Simulation summary

## Al3 Ni2 (space group P3̄m1), vacancy-mediated Pd diffusion, on Ni's site, paired with a vacancy of Ni
RPBE on r2SCAN geometries results
remark: not checked against measurements; the whole cell distorts, so it may depend on the cell's size; activation energies built on it missed their lab check
barrier to migration parallel to the (001) plane: 2.29 eV
upper bound on the 3D migration barrier: 2.40 eV
E_saddle,max (solute hops) − E_min (solute–vacancy pair): 2.28 eV

## monoclinic ZrO₂ (space group P2₁/c), interstitial S (Sᵢ) diffusion, path: the lowest for long-range travel within one plane, charge +2
r²SCAN results
remark: not checked against measurements
migration energy ΔEm: 2.43 eV

## TaB2 (space group P6/mmm), Na migration by the interstitial mechanism
RPBE on r2SCAN geometries results
remark: not checked against measurements
barrier to migration parallel to the (001) plane: 1.49 eV
migration barrier in all three dimensions: 1.97 eV
solution energy at the highest saddle point, relative to bulk Na: 12.92 eV
energy of the true interstitial relative to the lowest-energy configuration, in which it occupies a host site: 1.36 eV
activation energy for migration as a true interstitial, with no stop on a host atom's site: 0.13 eV

## Al1 Rh1 (space group Pm3̄m), vacancy-mediated Bi diffusion, on Al's site, paired with a vacancy of Al
optB86b-vdW on r2SCAN geometries results
remark: not checked against measurements; an upper bound; activation energies built on it missed their lab check
migration barrier in all three dimensions: 2.05 eV
E_saddle,max (solute hops) − E_min (solute–vacancy pair): 1.55 eV

## zircon-type ZrSiO₄, interstitial Fe (Feᵢ) diffusion, path: the lowest for long-range travel along one line, charge +3
HSE results
remark: not checked against measurements
migration energy ΔEm: 0.37 eV
migration volume (positive if pressure raises the barrier): 1.1 Å3

## MgO (space group Fm-3m), Au migration by the interstitial mechanism, path: the lowest for long-range travel, charge +1
HSE results
remark: not checked against measurements
migration energy ΔEm: 0.38 eV
migration volume (positive if pressure raises the barrier): 0.3 Å3
rate of change of the diffusion barrier with equibiaxial tensile strain in the (001) plane, lowest value over orientations: -26 meV/%
biaxial strain sensitivity of the activation energy for migration, (001) plane, tension positive, signed maximum over orientations: 40 meV/%
min. dE_m/dε over orientations (uniaxial stress ∥ [110], tensile ε > 0): -15 meV/%
largest (most positive) strain coefficient of the migration energy among orientations, under uniaxial tension along [110]: 38 meV/%

## cubic Sc₂O₃, interstitial Be (Beᵢ) diffusion, path: the lowest for long-range travel, charge +2
r²SCAN results
remark: not checked against measurements
migration energy ΔEm: 1.65 eV
migration volume (positive if pressure raises the barrier): -5.3 Å3
rate of change of the diffusion barrier with equibiaxial tensile strain in the (001) plane, lowest value over orientations: -9 meV/%
biaxial strain sensitivity of the activation energy for migration, (001) plane, tension positive, signed maximum over orientations: 114 meV/%
min. dE_m/dε over orientations (uniaxial stress ∥ [110], tensile ε > 0): -10 meV/%
largest (most positive) strain coefficient of the migration energy among orientations, under uniaxial tension along [110]: 97 meV/%

## OsAl (space group Pm-3m), Ta migration by the vacancy mechanism, on Al's site, paired with a vacancy of Al
optB86b-vdW on r2SCAN geometries results
remark: not checked against measurements; activation energies built on it missed their lab check
migration barrier in all three dimensions: 4.76 eV
E_saddle,max (solute hops) − E_min (solute–vacancy pair): 4.76 eV